* monoclinic GePb$_6$Se$_8$Sn [#8]: r2SCAN-L (remark: doubtful: it includes the strain energy of another functional's geometry) energy of mixing ΔE$_{mix}$ (reference states: Pb$_3$GeSe$_4$ and SnPb$_3$Se$_4$, both in space group C2/m) 0.469 meV atom⁻¹